Simulation summary

SrAuCuGe2 [I-4m2, #119], substitutional silicon impurity at the germanium site, substituted fraction x = 1/10; hybrid DFT (HSE06); density of states within about 0.4 eV of the Fermi level 0.270 states/eV per atom
Fe13Ge3 [Pm-3m]; DFT (r2SCAN); density of states within about 0.4 eV of the Fermi level 0.644 states/eV per atom; spin polarisation near the Fermi level -45.43 %; largest spin moment on one atom 2.819 μB
Ca2Pt3Cu [R-3m]; TM; density of states within about 0.4 eV of the Fermi level 0.505 states/eV per atom
CaLaFe2O6 [R32, #155], neutral lanthanum antisite on the calcium site, 40-atom simulation cell; BEEF-vdW; density of states within about 0.4 eV of the Fermi level 0.506 states/eV per atom; spin polarisation near the Fermi level -59.89 %; net spin moment of the cell 25.76 μB; largest spin moment on one atom 2.812 μB
Ca2MgRuO6 [C2/m, #12], substitutional strontium impurity at the magnesium site, substituted fraction x = 1/4; DFT-PBEsol; density of states within about 0.4 eV of the Fermi level 0.374 states/eV per atom; spin polarisation near the Fermi level 61.99 %; net spin moment of the cell 7.962 μB; largest spin moment on one atom 1.057 μB
La2Pd4InSi3 [P-4m2], Pt substituting for Pd (site 3 of 3), 1 in 16; WC; density of states within about 0.4 eV of the Fermi level 0.571 states/eV per atom
CrFePt6 [P4/mmm]; DFT-PBEsol; density of states within about 0.4 eV of the Fermi level 1.195 states/eV per atom; spin polarisation near the Fermi level 9.96 %; largest spin moment on one atom 3.226 μB
Ba2Mg4Sn3Sb [P-4m2, #115], neutral tin self-interstitial, 40-atom simulation cell; optB88-vdW (remark: doubtful); density of states within about 0.4 eV of the Fermi level 0.238 states/eV per atom